Cd₉Te₇Se₂ (Cmc2₁, no. 36) was studied in r2SCAN+rVV10, where its density equals 5.74 g/cm³, its energy above competing phases equals 7 meV/atom and its cohesive energy equals 2.49 eV/atom.

Within r2SCAN, Mn7Si2B6 (I-4m2) is found to have a largest atomic moment of 2.29 μB, a magnetisation of 0.84 T, a size of the spin polarisation at Fermi level of 4 % and a lead of parallel spins over the best other order of -9 meV per magnetic atom.

Ba₃O (C222₁, no. 20) was studied in r2SCAN (remark: the magnetic order is undecided), where its net magnetic moment equals 0.04 μB/atom.

La3Ni3Sb4 (I-43d) was studied in r2SCAN, where its bulk modulus equals 77 GPa.

Pb₃Zr₂TiO₁₂ (P2/c, no. 13) was studied in DD-RSH-CAM with spin-orbit coupling, where its calculated band gap equals 4.01 eV.

Within r2SCAN, Zr₂AlN (Cmcm, no. 63) is found to have a formation energy of -1.21 eV/atom.

The (21-30) surface of Ba2AlNbO6 (P63mc) was studied in r2SCAN, where its surface energy equals 1.03 J/m2.

Within r2SCAN+rVV10, Cs₄RbBiNbO₃ (P2₁/c, no. 14) is found to have a bulk modulus of 14 GPa.

Within HSE06, GeSi₂O₆ (C2/c, no. 15) is found to have a calculated band gap of 6.63 eV.

La₁₇ScZn₁₇GeSi₁₈ (Pmm2, no. 25) was studied in r2SCAN, where its shear modulus equals 62 GPa.

The (010) surface of CaLaGe3 (Cmcm) was studied in r2SCAN, where its work function equals 2.33 eV.

LiCuCdGeS₄ (Pc, no. 7) was studied in r2SCAN, where its shear modulus equals 24 GPa and its Young's modulus equals 62 GPa.

Sr₃SnO (202̄1) (P6₃/mmc, no. 194) was studied in r2SCAN, where its surface energy equals 0.79 J/m2.

Within r2SCAN+rVV10, PaOI₃ (001) (C2/m, no. 12) is found to have a surface energy of 0.12 J/m2.

kukharenkoite-(La) (Ba₂La(CO₃)₃F) was studied in r2SCAN, where its formation energy equals -2.64 eV/atom.

InNbMoO₇ (P2₁/m, no. 11) was studied in r2SCAN, where its electronic permittivity by r2SCAN equals 5.17.

BaCd4Al12TeSe8S12 (Fmm2) was studied in r2SCAN+rVV10, where its density equals 3.66 g/cm³ and its cohesive energy equals 4.08 eV/atom.

Within r2SCAN+D4, Sc₂Te₃ (R3̄m, no. 166) is found to have a bulk modulus of 28 GPa.

Within r2SCAN+rVV10, GdBi₆Ge₅SbTe₁₄ (133̄) (Cm, no. 8) (remark: perhaps lowered by a distortion) is found to have a surface energy of 0.42 J/m2.

Within r2SCAN+U, CsTiO₂ (I4̄2d, no. 122) is found to have a bulk modulus of 52 GPa.

Within r2SCAN+U, the (100) surface of K3Mo2O8 (C2/c) (on: anion) is found to have an adsorption energy of H on an anion of -2.43 eV.

Within HSE06, Ge(SO₄)₂ (P2₁/c, no. 14) is found to have a volume of 11.6 Å³/atom.

BiCu16Zn7AlGe7S32 (Cm) was studied in B3LYP, where its formation energy equals -0.59 eV/atom.

Within r2SCAN+U, CrTa₁₆Mo₇O₄₈ (P1, no. 1) (remark: the magnetic order is undecided) is found to have a largest atomic moment of 3.00 μB, a magnetisation of 0.03 T and a lead of parallel spins over the best other order of -11 meV per magnetic atom.